One HF molecule in a-SiOₓ (x = 1.5, Si44O66 model) (at one cell's bottleneck, in a ring of 7 Si and 5 O atoms, centred 2.05 Å from the nearest atom of the undisturbed glass, closest contact H to O 1.43 Å, at the transition state) was studied in r2SCAN+rVV10 (remark: the glass is a bond-switching model), where its harmonic wavenumber ν̃ of the highest-frequency guest mode in a rigid glass matrix equals 3070 cm^-1, its 2nd highest harmonic eigenfrequency of the guest with the glass immobilised equals 1020 cm^-1, its 3rd highest harmonic frequency from the guest-only partial Hessian equals 730 cm^-1, its harmonic vibrational frequency of the guest's 4th highest mode with the glass atoms frozen equals 360 cm^-1 and its harmonic vibrational frequency of the guest's 5th highest mode with the glass atoms frozen equals 210 cm^-1.

Within RPBE//rev-vdW-DF2, CHCHC on the (211) surface of iridium precovered with 5.5 oxygen atoms per nm² (1.09 nm² cell) (remark: the same calculation in rev-vdW-DF2 missed its lab check on clean surfaces) is found to have an E_f (vs. CH4(g), H2(g)) of 3.87 eV and a change in E_ads with respect to the pristine surface (positive = less strongly bound) of 0.66 eV.

The (O_i–Mg_Si) defect complex in 4H-CSi (4H polytype, charge +1, spin 1/2, on the quasi-cubic site of Si, about C1 symmetry) was studied in r2SCAN on HSE06 geometries, where its net unpaired spin on all carbon atoms combined equals 0.93 electrons, its net unpaired spin on all magnesium atoms combined equals 0.06 electrons, its net unpaired spin on all oxygen atoms combined equals -0.01 electrons and its net unpaired spin on all silicon atoms combined equals 0.02 electrons.

zinc blende ZnO with Si on 4.17% of the cation sites and compensating vacancies on 4.17% of the cation sites (stress-free, one quasi-random Zn44Si2O48 cell) was studied in r²SCAN (remark: not checked against measurements), where its lattice constant a equals 4.539 Å.